gas-phase reaction Ru(C6H6)(tmm) → Ru(C6H6) + tmm, tmm: trimethylenemethane
functional: ωB97M-V//PBE0-D3(BJ)
remark: not checked against measurements; unsure, as CCSD(T) disagrees; a species has a lower, rearranged form
298 K enthalpy of reaction: 472.1 kJ/mol

the gas-phase reaction Ti(MeCp)(OiPr)3 → Ti(MeCp)H(OiPr)2 + Me2CO
functional: ωB97M-V//PBE0-D3(BJ)
remark: not checked against measurements
molar enthalpy of reaction, Δ_rH_m, at 298 K: 176.4 kJ/mol
Gibbs energy change on reaction at 298 K and 1 bar: 121 kJ/mol
Gibbs energy change on reaction at 500 K and 1 bar: 81 kJ/mol
Gibbs energy change on reaction at 700 K and 1 bar: 42 kJ/mol

gas-phase reaction Zn(C2H5)(dmap) → ZnH(C2H5) + CH3N(CH3)CH2C(CH3)O, dmap: 1-dimethylamino-2-propoxide
functional: optB88-vdW//PBE0-D3(BJ)
remark: not checked against measurements
298 K enthalpy of reaction: 135.3 kJ/mol

gas-phase reaction Al(C2H5)2Br → Al(C2H5) + CH3CH2Br
functional: rev-vdW-DF2//PBE0-D3(BJ)
remark: not checked against measurements
298 K enthalpy of reaction: 295.2 kJ/mol